First-principles data

slab model of the monoclinic Hf0.5Zr0.5O2 (011) surface (P21/c, free-standing, 7 cation layers), plane-by-plane Hf/Zr ordering, uncovered surfaces
functional: r2SCAN+rVV10
remark: not checked against measurements
mean cation–O bond length for 2-coordinate O on the lower-vacuum-level side: 1.98 Å
average Bader charge of 2-fold cation-coordinated oxygen at the lower-vacuum-level surface: -1.21 e
mean cation–O bond length for 3-coordinate O on the lower-vacuum-level side: 2.13 Å
average Bader charge of 3-fold cation-coordinated oxygen at the lower-vacuum-level surface: -1.32 e

slab model of the monoclinic HfO2 (-101) surface (P21/c, free-standing, 8 cation layers), both in-plane lattice parameters strained by +1.5%, bare faces
functional: r2SCAN+rVV10
remark: not checked against measurements
average bond length of 2-fold coordinated surface O: 2.00 Å
average Bader charge on surface O atoms bonded to 2 cations: -1.29 e
average bond length of 3-fold coordinated surface O: 2.10 Å
average Bader charge on surface O atoms bonded to 3 cations: -1.30 e

vacuum-separated ZrO2 (111) slab containing 8 cation planes and constructed from the non-centrosymmetric orthorhombic structure (space group Pca2_1), c-axis polarization, per 46 Å² cell: 1 extra OH⁻ on the positive side, 1 extra H⁺ on the negative side
functional: r2SCAN+rVV10
remark: not checked against measurements
average bond length of 2-fold coordinated O at the negative polar surface: 2.01 Å
average Bader charge of 2-fold cation-coordinated oxygen at the negatively polarized surface: -1.28 e
average bond length of 3-fold coordinated O at the negative polar surface: 2.16 Å
average Bader charge of 3-fold cation-coordinated oxygen at the negatively polarized surface: -1.34 e
average bond length of 4-fold coordinated O at the negative polar surface: 2.19 Å
average Bader charge of 4-fold cation-coordinated oxygen at the negatively polarized surface: -1.34 e